HSE06 hybrid DFT run on GeSiN2O in P21, (001) surface, 14.4 Å film finished: computed lowest direct band-gap energy E_dir = 4.503 eV
DFT (PBEsol) run on AlAs₅In₅P in P1, neutral P antisite on the As site (site 2 of 5), pure-element reservoirs, 24-atom supercell (remark: doubtful) finished: formation energy = -0.03 eV
DFT (PBE) run on Nb₂S₅ (niobium sulfide) in Pmmn, (0 1 0) facet, 22.6 Å thick film (remark: doubtful: it includes the strain energy of another functional's geometry) finished: surface energy per unit area = 0.27 J/m2
DFT (PBE) run on TaAl3 in Pm-3m finished: density of electronic states g(E) within roughly 0.4 eV on either side of the Fermi level = 0.558 states/eV per atom
DFT (PBEsol) run on PdTa₂Se₅ (palladium tantalum selenide), 2D form finished: work function φ = 5.04 eV
revTPSS run on Ga₂AlAs₃ (gallium aluminum arsenide) in Imm2, (0 1 0) facet, 6.1 Å thick film (remark: doubtful: it includes the strain energy of another functional's geometry) finished: surface energy per unit area = 0.64 J/m2
DFT (PBEsol) run on (0 1 0)-oriented AsPTiW surface in Imm2, 6.6 Å thick film finished: electron affinity χ = 4.61 eV
DFT (PBE) run on NaMnP (sodium manganese phosphide) in P4/nmm finished: computed band gap = 0.00 eV
vdW-DF-cx run on cuprostibite (dicopper antimonide), (001) biaxial strain, ε∥ = -1.5% finished: density of electronic states g(E) within roughly 0.4 eV on either side of the Fermi level = 0.292 states/eV per atom
PET-MAD-S 1.6 (machine-learned potential) run on ZnHgB4C2Si2 in Pm finished: average volume per atom = 13.1 A^3/atom
DFT (PBEsol) run on (1 1 0)-oriented Ge₂SiSn surface in I-42d, 8.2-Å-thick slab passivated with hydrogen finished: electron affinity χ = 3.46 eV
r²SCAN+D3(BJ)-ATM run on Ru₁₁Rh intermetallic in Amm2, neutral interstitial H atom, 36-atom host supercell finished: density of electronic states g(E) within roughly 0.4 eV on either side of the Fermi level = 0.767 states/eV per atom
HSEsol run on HfSnS₄ (hafnium tin sulfide) in P-3m1, vanadium on the Sn site, 1 in every 4 substituted finished: computed widest gap in the density of states around EF = 0.864 eV, net magnetic moment of the simulation cell (spin only) = 1 Bohr magnetons, max. atomic spin moment ms = 1.153 Bohr magnetons
PBE+D3(BJ) run on zinc metastannate (ZnSnO₃) in R32, Ag on the Zn site, 12.5% Ag doping finished: net magnetic moment of the simulation cell (spin only) = 1.058 Bohr magnetons, max. atomic spin moment ms = 0.418 Bohr magnetons
DFT (PBEsol) run on (1 1 0)-oriented Heusler Fe₂SnTi surface in Fm-3m, 8.4 Å thick film finished: surface energy per unit area = 2.24 J/m2
DFT (PBEsol) run on ZnAl₃C₃ (zinc aluminum carbide) in R3m, (11-20) facet, 6.8 Å thick film finished: average nearest-neighbour interatomic distance = 1.947 Å, height difference between the highest and lowest nuclei in the film = 5.592 Å, minimum interatomic distance = 1.906 Å